Simulation summary

With r2SCAN, we obtain for substitutional Ga on an Hf site near the amorphous HfO₂/amorphous InGaZn₄O₇ interface (3.8 Å into the amorphous HfO2 from interface 1, at a site bonded to 7 O) (remark: one site in one model; includes a wider rearrangement of the stack; its depth differs with its charge; the same calculation in HSE06 missed its lab check) an E(+1/-1) − EV, with EV of amorphous InGaZn₄O₇ of 0.65 eV.